When YbAl$_2$Si$_2$ [P$\bar{3}$m1] is calculated with HSE06, the calculated band-gap energy is 0.00 eV.
We ran HSE06 on TlMnBr2F [P4/mmm] and found that its calculated band-gap energy is 2.80 eV.